First-principles data

Crystal & Case & Method & Remark & Result \\
\hline
hcp Ru(0001) / NiAl(110) (CsCl type) junction & bottom → top, 13:7 surface cells, ε$_{max}$ = 1.1%, close-packed rows ∥ & RPBE & the same calculation in r2SCAN missed its lab check; an idealized interface & work of adhesion between the lower Ru and the upper NiAl 3.41 J/m2 \\
fcc Cu(111) / Zr-terminated CrB-type ZrSi(010) junction & bottom → top, 15:6 surface cells, ε$_{max}$ = 1.5%, close-packed rows ∥ & r2SCAN meta-GGA & this method missed its lab check; an idealized interface; it has moments that may be an artifact & work of adhesion between the lower Cu and the upper ZrSi 2.49 J/m2 \\
coincidence interface of Rh(111) with N-terminated WC-type TaN(0001) & commensurate 16:13 interface supercell, rotated 13.9°, TaN strained 1.5%/1.5% & DFT (PBEsol) & the same calculation in r2SCAN missed its lab check; an idealized interface; the parted face is only metastable & work of adhesion of the interface 2.86 J/m2 \\
(111) interface with fcc Cu below and fcc Rh above & lowest-energy arrangement of 3 small cells, stack read upward, surface cells matched 13:12, imposed strain up to 1.1%, close-packed-row misorientation 16°, two-plane interfacial mixing by random swaps of ~50% of those planes' atoms & RPBE & the same calculation in r2SCAN missed its lab check; the mixing is imposed, and needn't be stable & W$_{ad}$ (Rh on Cu, demixing energy included) 2.24 J/m2 \\
the Ti-terminated rock-salt TiN(111) / fcc Cu(111) junction & listed from the bottom up, matched at 9:13 surface cells, strained by up to 0.8%, each crystal's close-packed rows turned from the last one's by 14° & DFT (PBEsol) & the same calculation in r2SCAN missed its lab check; an idealized interface & work of adhesion between TiN (bottom) and Cu (top) 3.91 J/m2 \\
coincidence interface of C54 TiSi2(001) with Ti-terminated TiN(111) & 7:19 surface cell match, 4.2° rotation, TiN strained by -3.1% and -3.6%, a < b < c setting & r2SCAN+rVV10 & the same calculation in r2SCAN missed its lab check; an idealized interface; the partner is strained, as a thick film wouldn't be; the interface was relaxed in a higher electronic state & work of adhesion of the interface 4.44 J/m2 \\
CsCl-type RuAl(110) / 4 atomic planes of hcp Ti(0001) / CsCl-type RuAl(110) junction & stacking sequence from the bottom, 6:10:6 surface-cell match, coherency strain at most 1.1%, relative azimuthal rotation of close-packed rows between neighbours 19° then 19° & RPBE & the same calculation in r2SCAN missed its lab check; an idealized interface; a lower electronic state may exist & work of adhesion per unit area between titanium and the upper RuAl crystal 3.94 J/m2 \\
Al-terminated θ-CuAl2(110) / 6 atomic planes of rock-salt TiN(001) / Al-terminated θ-CuAl2(110) junction & stacking sequence from the bottom, 5:12:5 surface-cell match, coherency strain at most 2.8%, relative azimuthal rotation of close-packed rows between neighbours 16° then 16° & r2SCAN meta-GGA & this method missed its lab check; an idealized interface; a lower structure may exist & adhesive work between TiN and the CuAl$_{2}$ above it 1.17 J/m2 \\
bcc Mo(110) / Al-terminated θ-CuAl2(110) junction & bottom-up sequence, lattice matching 11:4 (surface cells), largest strain 2.6%, in-plane rotation of close-packed rows 13° per successive crystal & r2SCAN meta-GGA & this method missed its lab check; an idealized interface; a lower structure may exist & work of adhesion between the lower Mo and the upper CuAl$_{2}$ 3.34 J/m2 \\
CsCl-type IrAl(110) / 4 atomic planes of hcp Ru(0001) / CsCl-type IrAl(110) junction & stacking listed from the bottom, 5:10:5 coincidence supercell, up to 3.2% strain, close-packed rows aligned & r2SCAN meta-GGA & this method missed its lab check; an idealized interface & work of adhesion per unit area between ruthenium and the upper IrAl crystal 4.13 J/m2 \\
Ta-terminated rock-salt TaN(111), 3 atomic planes thick, sandwiched between CsCl-type RuAl(110) & stacking sequence from the bottom, 8:12:8 surface-cell match, coherency strain at most 3%, relative azimuthal rotation of close-packed rows between neighbours 7° then 7° & r2SCAN meta-GGA & this method missed its lab check; an idealized interface; it has moments that may be an artifact & adhesive work between TaN and the RuAl above it 5.31 J/m2 \\
hcp Ti(0001) / C11b MoSi2(110) junction & bottom-up sequence, lattice matching 7:3 (surface cells), largest strain 0.5%, in-plane rotation of close-packed rows 19° per successive crystal & RPBE & the same calculation in r2SCAN missed its lab check; an idealized interface & work of adhesion between the lower Ti and the upper MoSi$_{2}$ 3.56 J/m2 \\
the bcc W(110) / 6 atomic planes of Ta-terminated anti-CdI2-type Ta2N(0001) / bcc W(110) junction & listed from the bottom up, matched at 9:8:9 surface cells, strained by up to 2.1%, close-packed rows parallel & RPBE & the same calculation in r2SCAN missed its lab check; an idealized interface & W$_{adh}$ (Ta$_{2}$N/upper W) 5.45 J/m2 \\
C54 TiSi2(001) / 7 atomic planes of N-terminated rock-salt TaN(111) / C54 TiSi2(001) junction & layers given bottom to top with 3, 7 and 3 surface cells, strained no more than 0.4%, close-packed directions each rotated from the preceding crystal's by 18° then 18°, cell chosen with a < b < c & r2SCAN meta-GGA & this method missed its lab check; an idealized interface; it has moments that may be an artifact & adhesive work between TaN and the TiSi$_{2}$ above it 1.36 J/m2 \\
coincidence interface of tetragonal MoSi2(110) with N-terminated WC-type TaN(0001) & commensurate 4:9 interface supercell, rotated 0.1°, TaN strained 2.8%/2.5% & DFT (PBEsol) & the same calculation in r2SCAN missed its lab check; an idealized interface; the parted face is only metastable & work of adhesion of the interface 2.72 J/m2; work of separation for cleavage at the interface, each surface retaining its interfacial atoms 3.59 J/m2 \\
BCC Mo(110)/BCC Mo(110) contact with a cubic (B1) TaN(001) interlayer 4 atomic layers thick & stacking sequence from the bottom, 7:5:7 surface-cell match, coherency strain at most 0.9%, relative azimuthal rotation of close-packed rows between neighbours 9° then 9° & RPBE & the same calculation in r2SCAN missed its lab check; an idealized interface & W$_{adh}$ (TaN/upper Mo) 2.81 J/m2 \\
the Ir2Si-terminated MnP-type IrSi(101) / 7 atomic planes of N-terminated rock-salt TiN(111) / Ir2Si-terminated MnP-type IrSi(101) junction & listed from the bottom up, matched at 4:14:4 surface cells, strained by up to 1.5%, each crystal's close-packed rows turned from the last one's by 9° then 9°, the two leads aligned & RPBE & the same calculation in r2SCAN missed its lab check; an idealized interface & work of adhesion (between the lower IrSi and the TiN) 1.30 J/m²; adhesive work between TiN and the IrSi above it 1.27 J/m2 \\
the bcc Mo(110) / C49 HfSi2(001) junction & listed from the bottom up, matched at 12:3 surface cells, strained by up to 2.9%, each crystal's close-packed rows turned from the last one's by 17° & RPBE & the same calculation in r2SCAN missed its lab check; an idealized interface & work of adhesion between the lower Mo and the upper HfSi$_{2}$ 3.11 J/m2 \\
hcp Ru(0001) / C11b Re2Al(103) junction & bottom → top, 18:6 surface cells, ε$_{max}$ = 2.8%, close-packed rows ∥ & DFT (PBEsol) & the same calculation in r2SCAN missed its lab check; an idealized interface; a lower structure may exist & work of adhesion between the lower Ru and the upper Re$_{2}$Al 5.44 J/m2 \\
junction with 2 monolayers of bcc Ta(110) between two fcc Rh(111) electrodes & bottom/middle/top, surface cell ratio 11:9:11, ε$_{max}$ = 0.4%, in-plane rotation of close-packed rows between adjacent crystals 5° (lower interface), 5° (upper interface), leads co-oriented & r2SCAN meta-GGA & this method missed its lab check; an idealized interface; it has moments that may be an artifact & thermodynamic work of adhesion, Ta/upper Rh interface 5.69 J/m2 \\
rock-salt TaC(001) / hcp Ru(0001) junction & bottom-up sequence, lattice matching 3:5 (surface cells), largest strain 2.5%, in-plane rotation of close-packed rows 14° per successive crystal & RPBE & the same calculation in r2SCAN missed its lab check; an idealized interface & work of adhesion between TaC (bottom) and Ru (top) 2.51 J/m2 \\
fcc Cu(111) / D022 Al3Hf(112) junction & bottom-up sequence, lattice matching 15:3 (surface cells), largest strain 3%, in-plane rotation of close-packed rows 11° per successive crystal & DFT (PBEsol) & the same calculation in r2SCAN missed its lab check; an idealized interface & work of adhesion between the lower Cu and the upper Al$_{3}$Hf 2.99 J/m2 \\
the CsCl-type RhAl(110) / one sheet of graphene / CsCl-type RhAl(110) junction & listed from the bottom up, matched at 5:12:5 surface cells, strained by up to 0.6%, each crystal's close-packed rows turned from the last one's by 5° then 5°, taking the sheet's zigzag rows & vdW-DF-cx & the same calculation in r2SCAN missed its lab check; an idealized interface & work of adhesion (between the graphene and the upper RhAl) 0.43 J/m² \\
hcp Ru(0001) / C54 TiSi2(001) junction & listed from the bottom up, matched at 3:1 surface cells, strained by up to 1%, close-packed rows parallel, with a the shortest axis and c the longest & RPBE & the same calculation in r2SCAN missed its lab check; an idealized interface & work of adhesion between the lower Ru and the upper TiSi$_{2}$ 4.26 J/m2 \\